Q: What does HSE06 on r²SCAN geometries give for a Ga atom (bonded to 4 O; 2.79 Å from the defect) at an O vacancy holding one H (charge -1; as H on metal; the missing O was bonded to 2 In and 1 Zn; nearest metals In at 1.6 Å, In at 1.8 Å, Zn at 2.2 Å, Zn at 2.6 Å and In at 3.4 Å) in low-density amorphous InGaZnO$_{4}$ (5.24 g/cm³) (remark: such values missed their lab check; a learned potential made the glass; metals trap two of the electrons, and in HSE06 such forms are almost never as stable as charge +1)?
A: The ⁷¹Ga quadrupole coupling constant (C_Q) is 21.1 MHz.

Q: What does r2SCAN meta-GGA give for a Ga atom (bonded to 5 O; 2.50 Å from the defect) at interstitial H (charge +1; as a hydroxyl; nearest metals Ga at 2.5 Å, Ga at 2.6 Å, Ga at 2.6 Å, Ga at 3.2 Å and Ga at 3.3 Å) in Ga$_{2}$O$_{3}$ (amorphous) (remark: such values missed their lab check; a learned potential made the glass; the sign means little, as η is near 1)?
A: The ⁷¹Ga quadrupole coupling constant (C_Q) is 10.3 MHz and the EFG asymmetry parameter η is 0.97.